First-principles data

We ran HSE06 on r2SCAN geometries on an O atom (bonded to 2 Ga and 1 Zn; 2.82 Å from the defect) at an O vacancy holding one H (charge -1; as H on metal; the missing O was bonded to 1 In, 1 Ga and 1 Zn; nearest metals Ga at 1.8 Å, Zn at 1.9 Å, In at 2.6 Å, Ga at 2.8 Å and Ga at 3.4 Å) in low-density amorphous InGaZnO4 (5.53 g/cm³) (remark: such values missed their lab check; a learned potential made the glass; metals trap two of the electrons, and in HSE06 such forms are almost never as stable as charge +1) and found that its ¹⁷O quadrupolar coupling constant C_Q is 5.78 MHz.
We ran ωB97M-V//ωB97X-D3(BJ) on the gas-phase EI fragmentation Ga(CF3) + e⁻ → [CF3]⁺ + Ga + 2e⁻ (remark: not checked against measurements) and found that its thermodynamic threshold energy at 0 K is 11.75 eV.
We ran DFT-r2SCAN on a Zn atom (neighbours O at 1.91, 1.98 and 2.05 Å; nearest metal Zn at 2.81 Å; 2.03 Å from the defect) with the most spin in its sphere at an O vacancy holding one H (charge 0; as H on metal; the missing O was bonded to 5 Zn; nearest metals Zn at 2.0 Å, Zn at 2.2 Å, Zn at 2.2 Å, Zn at 2.4 Å and Zn at 2.4 Å) in non-crystalline Ga-Zn oxide of metal composition Ga:Zn = 1:5 (remark: a learned potential made the glass; it may ionize in a larger cell; this form is never the stable one in HSE06) and found that its s-orbital spin population in the atom's PAW sphere is 0.072 electrons, its spin-up minus spin-down p occupancy of the atom's PAW sphere is 0.055 electrons and its l = 2 spin population in the atom's PAW augmentation sphere is 0.006 electrons.
We ran DFT-r2SCAN on an In dangling bond (backed by two P and one O) with added H near the interface of Al2O3 on In-terminated InP(001) (0.4 Å into the InP from interface 1, the upper cation-terminated (001) face of InP against Al2O3) (remark: one site in one model; a lower structure may be missing; not checked against measurements) and found that its binding energy (positive if bound) relative to interstitial H 9.1 Å into the InP (Fermi level at the CBM of InP) is 1.88 eV.
We ran RPBE on rescaled r2SCAN geometries on the B_i defect in cubic TiC (titanium carbide) in Fm-3m (most stable site, B next to 4 C and 4 Ti, B taken from B2H6 with release of H2) (remark: not checked against measurements) and found that its solution energy E_sol excluding zero-point energy is 1.89 eV and its E_sol incl. r2SCAN ZPE is 1.59 eV.
When the reaction PH3(g) → PH2* + H* (dissociative adsorption; PH2 goes to the Si rest atom and H to the Si adatom) at an adatom and the nearest rest atom (bare Si and bare Si) on clean (111) surface of silicon in its 2×2 adatom reconstruction (1.54 nm² cell) is calculated with HSE06-D3(BJ)//r2SCAN+rVV10 (remark: r2SCAN+rVV10 missed its lab check on barriers; the path was followed in a higher electronic state; the surface has already gained unpaired spins), the activation energy from the adsorbed state is 0.26 eV.
We ran LAK on r2SCAN geometries on an H atom (of a hydroxyl; nearest O at 0.989 and 1.77 Å; its O has Zn at 2.01 Å (which has 4 O), Zn at 2.23 Å (4 O), Zn at 2.32 Å (4 O), In at 2.47 Å (6 O)) at an O vacancy holding two H (charge +2; as one H on metal and a hydroxyl; the missing O was bonded to 2 In and 2 Zn; nearest metals Zn at 1.8 Å, Zn at 2.3 Å, In at 2.5 Å, In at 2.6 Å and Zn at 2.8 Å) in non-crystalline In-Zn oxide of metal composition In:Zn = 1:3 (remark: such values missed their lab check, which had only other elements; a learned potential made the glass) and found that its C_Q (e²qQ/h) of ²H is 0.216 MHz and its asymmetry parameter η of the electric field gradient tensor is 0.10.
When gaseous NFBr⁻ (triplet, in loosely held pieces, anion of: bromofluoronitrogen) is calculated with r2SCAN-D4//ωB97X-D3(BJ), the electronic energy difference (singlet minus triplet) is 0.47 eV.
When the Ni-substituted Σ27 (1 -4 1)/(-11 -4 5) asymmetric boundary (Al site, θ = 35.4°) of CsCl-type NiAl (lowest arrangement found, 1.92 antisite atoms per nm²) is calculated with r2SCAN + Landauer transport (remark: this method missed its lab check on pure metals' clean boundaries; includes any change in the boundary's own structure), the impurity-induced excess boundary resistance (resistance × area) is 0.096 fΩ m².
When an O atom (bonded to 1 In, 1 Ga and 1 Zn; 3.89 Å from the defect) at an O vacancy holding one H (charge +1; as H on metal; the missing O was bonded to 1 In and 2 Ga; nearest metals Ga at 1.8 Å, In at 1.9 Å, Ga at 2.2 Å, Ga at 3.6 Å and Ga at 3.7 Å) in amorphous oxide with a metal composition of In:Ga:Zn = 1:2:1 is calculated with LAK on r2SCAN geometries (remark: such values missed their lab check; a learned potential made the glass; includes a lasting rearrangement of the glass), the ¹⁷O quadrupolar coupling constant C_Q is 3.92 MHz.
We ran r2SCAN-D4/SMD//B3LYP-D4 on the aqueous cleavage of the Si-Si bond of Si(OSiH3)2(SiH3)-SiH3 (a cluster model of silicon under its native oxide) by water (3 further explicit waters, in pure water, direct path with no adduct) (remark: this method missed its lab check) and found that its ΔG‡(25 °C, largest rise from reactants or any earlier minimum) is 86.4 kJ mol⁻¹ and its common logarithm of the transition-state theory (TST) rate per bond per second in pure water at 25 °C is -2.3.
When H2S adsorbed on hydroxylated monoclinic HfO2(001), with 7.6 bridging OH per nm² (coverage 0.95 per nm², intact) is calculated with RPA+rSE@PBEsol//r2SCAN+rVV10 (remark: not checked against measurements), the adsorption energy (negative if bound) is -0.67 eV.
When the initial uptake of (cyclopentadienyl)trimethoxohafnium after the inhibitor acetylacetone (enol) (100 Pa; a full layer wherever it stays) on bare W(110) versus amorphous Si3N4 with surface densities of 4.3 nm⁻² NH2 and 4.3 nm⁻² NH (precursor at 10 Pa) is calculated with transition-state theory on optB88-vdW//r2SCAN+rVV10 (no better than guessing on published processes) (remark: r2SCAN+rVV10 missed its lab check on sticking probabilities; first steps on ideal surfaces, not a film's selectivity; one patch of a glass that a learned potential made; the limits are for a further step that takes 1 s or no time; the slab has a lower form; this approach missed its lab check on selectivity; uptake on W(110) is rough), the lower estimate of log10 of the relative uptake rate, W(110) vs. Si3N4, at T = 150 °C is 31.0, the lower estimate of log10 of the relative uptake rate, W(110) vs. Si3N4, at T = 250 °C is 24.7, the lower estimate of log10 of the relative uptake rate, W(110) vs. Si3N4, at T = 350 °C is 20.4, the upper limit of log10(R_W(110)/R_Si3N4) for uptake at 150 °C is 33.2, the upper limit of log10(R_W(110)/R_Si3N4) for uptake at 250 °C is 26.4 and the upper limit of log10(R_W(110)/R_Si3N4) for uptake at 350 °C is 21.9.
We ran DD-RSH-CAM on the Sr_Zr defect in m-zirconia (remark: this charge state isn't settled) and found that its distance between Sr and its nearest neighbor O in the -2 charge state is 2.28 Å and its displacement of Sr from the lattice site in charge state -2 is 0.11 Å.
When the gas-phase reaction BHF2 → BF2 + H is calculated with a collision-limit estimate on CCSD(T)//PBE0-D3(BJ) with Lindemann falloff (remark: not checked against measurements), the log10 of the upper limit to the rate constant in s⁻¹ at 300 °C in 100 Pa of N2 is -29.0.
When the AbA BcB AbA BcB AbA polytype of 5-layer WS2 (sites lettered from the bottom, anions in capitals) is calculated with rev-vdW-DF2 with spin-orbit coupling (remark: not checked against measurements), the EC − E_vac,top at 0.53 of the Γ→K path is -4.362 eV, the proportion of the conduction-band-edge state localised in layer 1 from the bottom is 10 %, the proportion of the conduction-band-edge state localised in layer 2 from the bottom is 20 %, the proportion of the conduction-band-edge state localised in layer 3 from the bottom is 38 %, the proportion of the conduction-band-edge state localised in layer 4 from the bottom is 20 % and the proportion of the conduction-band-edge state localised in layer 5 from the bottom is 10 %.
We ran BEEF-vdW on rescaled rev-vdW-DF2 geometries on subsurface S_i beneath Al/Sc-terminated Al3Sc(111) (1.1 S atoms/nm², most stable site up to 2.15 Å deep) (remark: the same calculation in rev-vdW-DF2 missed its lab check on pure metals; metastable, as a structure with a displaced host atom lies over 1 eV lower) and found that its E_abs(S) relative to gas-phase H2S minus H2 (negative = energetically favorable) is 0.63 eV and its ΔE relative to on-surface S is 2.76 eV.
We ran HSE06 on r2SCAN geometries on an O atom (bonded to 1 In, 1 Ga and 2 Zn; 3.69 Å from the defect) at an O vacancy (charge 0; the missing O was bonded to 3 In and 1 Zn; nearest metals In at 1.9 Å, In at 2.2 Å, Zn at 2.3 Å, In at 2.3 Å and Zn at 3.2 Å) in amorphous In-Ga-Zn oxide (In:Ga:Zn = 4:2:3) (remark: such values missed their lab check; a learned potential made the glass; it may ionize in a larger cell) and found that its ¹⁷O quadrupolar coupling constant C_Q is -2.22 MHz.
We ran r2SCAN+rVV10 on yttrium-doped Hf0.5Zr0.5O2 in the polar Pca2_1 phase, Y on 6.25% of cation sites with compensating V_O on 1.56% of O sites ((001) film at 0% biaxial strain, one quasi-random Hf15Zr15Y2O63 cell) and found that its average AIM (Bader) charge of Y is 2.24 e, its average AIM (Bader) charge of Hf is 2.73 e, its average AIM (Bader) charge of Zr is 2.69 e and its average AIM (Bader) charge of O is -1.36 e.
We ran r2SCAN+rVV10 on GdAlO3 (hexagonal, 4H polytype) (stress-free, space group P31c) (remark: not checked against measurements; the 4H hexagonal cell's phonons weren't tested) and found that its average Gd bond length is 2.368 Å, its Gd-site ECoN is 6.3, its average Al bond length is 1.887 Å and its Al-site ECoN is 5.9.
When one Pd atom on suspended graphene with a H-saturated double vacancy, each of its 4 edge atoms bearing one H (at the transition state for passing through) is calculated with r2SCAN+rVV10, the distance of the atom from the monolayer mid-plane is 0.75 Å, the Bader charge on the Pd atom is 0.36 e, the shortest Pd-H distance is 1.81 Å, the shortest Pd-C distance is 2.03 Å and the sheet distortion energy (E_dist) is 1.86 eV.
We ran rev-vdW-DF2//r2SCAN+rVV10 on the reaction O-H* + MoCl5 → O-MoCl4* + HCl at a full inhibitor layer of 3-hexyne (bound by hexyne + H* → C6H11*; 2.7 per nm²) on a-MoO3 surface (4.1 OH nm⁻²) representing the native oxide of molybdenum (1.46 nm² cell) (remark: not checked against measurements; a higher saddle may lie on the way; from a constrained structure, not a true saddle; one patch of a glass that a learned potential made; the products lie above the transition state) and found that its transition-state level, with the zero of energy at the separated reactants is 0.06 eV and its transition-state destabilization by the inhibitor (positive if raised), inhibited minus uninhibited surface at their respective best sites is 0.27 eV.
When Ti at the (11-23)[1-100] symmetric tilt grain boundary in hcp Ru (substituting for Ru, 3.63 solute atoms per nm²) is calculated with DFT-r2SCAN, the minimum Ti-Ru distance is 2.61 Å, the Bader charge on the titanium solute is 1.46 e and the expansion normal to the boundary relative to the clean boundary is 0.03 Å.
We ran r2SCAN+rVV10 on MoO2Cl2 on unpassivated, bare Al(111) (coverage 0.91 per nm², intact) (remark: partly dissociated, with a bond stretched by over 18%; at best metastable, as a reacted form is lower in r2SCAN+rVV10; some Bader basins are ill defined) and found that its Q_Bader(adsorbate), net is -3.58 e.